{"formula": "CrFeLuO4", "sg": "R3m, #160", "case": "+1.2% uniaxial deformation along [0001]", "xc": "GGA-PBE", "avg. transverse strain εT [%]": -0.341}
{"formula": "AuCuCd2Pb2", "sg": "F222", "case": "+1.5% uniaxial strain along [001]", "xc": "GGA-PBE", "remark": "doubtful", "avg. transverse strain εT [%]": -0.422}
{"formula": "SnSrNa2O4", "sg": "P-6m2, #187", "case": "-1.6% uniaxial deformation along [0001]", "xc": "GGA-PBE", "avg. transverse strain εT [%]": 0.290}
{"formula": "AlGaIn2O6", "sg": "R3, #146", "case": "+2.25% uniaxial deformation along [0001]", "xc": "GGA-PBE", "avg. transverse strain εT [%]": -0.498}
{"formula": "Si2GeSn", "sg": "P3m1", "case": "+3% uniaxial strain along [11-20]", "xc": "LDA", "avg. transverse strain εT [%]": -0.785}
{"formula": "CrBaSb2", "sg": "I4/mmm, #139", "case": "-0.75% uniaxial deformation along [001]", "xc": "GGA-PBEsol", "avg. transverse strain εT [%]": 0.271}
{"formula": "CuCs3O", "sg": "P63/mmc, #194", "case": "-1% uniaxial deformation along [1-100]", "xc": "GGA-PBEsol", "remark": "doubtful", "avg. transverse strain εT [%]": 0.258}
{"formula": "SnPbO2", "sg": "P4mm, #99", "case": "+1% uniaxial deformation along [001]", "xc": "PBE+D3(BJ)", "avg. transverse strain εT [%]": -0.110}
{"formula": "K3Re2OBr10", "sg": "I4/mmm", "case": "-1% uniaxial strain along [001]", "xc": "GGA-PBEsol", "avg. transverse strain εT [%]": 0.418}
{"formula": "Pd10YNa", "sg": "P6/mmm, #191", "case": "+0.8% uniaxial deformation along [0001]", "xc": "GGA-PBEsol", "avg. transverse strain εT [%]": -0.243}
{"formula": "WNbS2Se2", "sg": "P-6m2, #187", "case": "-1.5% uniaxial deformation along [0001]", "xc": "PBE+D3(BJ)", "avg. transverse strain εT [%]": 0.085}
{"formula": "Si3Ge3N8", "sg": "R3, #146", "case": "+1.5% uniaxial deformation along [0001]", "xc": "GGA-PBEsol", "avg. transverse strain εT [%]": -0.308}
{"formula": "Al2GaIn4P7", "sg": "R3m, #160", "case": "-3% uniaxial deformation along [0001]", "xc": "GGA-PBEsol", "avg. transverse strain εT [%]": 0.732}
{"formula": "D023 HfAl3", "sg": "I4/mmm", "case": "+2% uniaxial strain along [001]", "xc": "GGA-PBEsol", "avg. transverse strain εT [%]": -0.346}
{"formula": "Ti5Ga4", "sg": "P63/mcm", "case": "+2% uniaxial strain along [0001]", "xc": "r²SCAN", "avg. transverse strain εT [%]": -0.374}
{"formula": "Mo2V2O11", "sg": "R-3m, #166", "case": "-0.5% uniaxial deformation along [0001]", "xc": "PBE+D3(BJ)", "avg. transverse strain εT [%]": 0.059}
{"formula": "GaInScN3", "sg": "P3m1, #156", "case": "+0.75% uniaxial deformation along [1-100]", "xc": "GGA-PBE", "avg. transverse strain εT [%]": -0.222}
{"formula": "Bi2Mg2Sr", "sg": "P-3m1, #164", "case": "-1.2% uniaxial deformation along [11-20]", "xc": "GGA-PBEsol", "avg. transverse strain εT [%]": 0.321}
{"formula": "Hg2SeTe", "sg": "P-4m2, #115", "case": "-4.5% uniaxial deformation along [001]", "xc": "GGA-PBE", "avg. transverse strain εT [%]": 1.867}
{"formula": "calcite-type iron borate", "case": "-0.8% uniaxial deformation along [0001]", "xc": "r²SCAN", "remark": "not the ground state", "avg. transverse strain εT [%]": 0.169}
{"formula": "NiPtCo6", "sg": "P-6m2, #187", "case": "+1.6% uniaxial deformation along [0001]", "xc": "GGA-PBEsol", "avg. transverse strain εT [%]": -0.362}
{"formula": "VTaN2", "sg": "P-6, #174", "case": "+1.5% uniaxial deformation along [0001]", "xc": "GGA-PBE", "avg. transverse strain εT [%]": -0.261}
{"formula": "AuLuGe", "sg": "P63mc, #186", "case": "+0.75% uniaxial deformation along [11-20]", "xc": "GGA-PBE", "avg. transverse strain εT [%]": -0.273}
{"formula": "HgBaO2", "sg": "R-3m, #166", "case": "+0.8% uniaxial deformation along [1-100]", "xc": "GGA-PBE", "avg. transverse strain εT [%]": -0.210}
{"formula": "ZnCdS2", "sg": "P3m1, #156", "case": "+2% uniaxial deformation along [11-20]", "xc": "GGA-PBE", "avg. transverse strain εT [%]": -0.619}
{"formula": "PdBi", "sg": "P63/mmc, #194", "case": "+2.4% uniaxial deformation along [1-100]", "xc": "GGA-PBEsol", "avg. transverse strain εT [%]": -0.987}
{"formula": "NbTi4CrN6", "sg": "P-3m1, #164", "case": "-0.5% uniaxial deformation along [0001]", "xc": "GGA-PBEsol", "avg. transverse strain εT [%]": 0.147}
{"formula": "HfZr3O8", "sg": "I-42m", "case": "-1% uniaxial strain along [110]", "xc": "GGA-PBEsol", "avg. transverse strain εT [%]": 0.345}
{"formula": "Re4As6S3", "sg": "R3m", "case": "+1% uniaxial strain along [11-20]", "xc": "GGA-PBEsol", "avg. transverse strain εT [%]": -0.238}
{"formula": "Ge2TiSbTe5", "sg": "P3m1", "case": "-3% uniaxial strain along [11-20]", "xc": "rev-vdW-DF2", "avg. transverse strain εT [%]": 1.017}
{"formula": "PbAu2Ca2", "sg": "P4/mbm, #127", "case": "+2% uniaxial deformation along [110]", "xc": "r²SCAN", "avg. transverse strain εT [%]": -0.661}
{"formula": "AlNbTiC", "sg": "P-6m2, #187", "case": "+1% uniaxial deformation along [0001]", "xc": "GGA-PBEsol", "avg. transverse strain εT [%]": -0.214}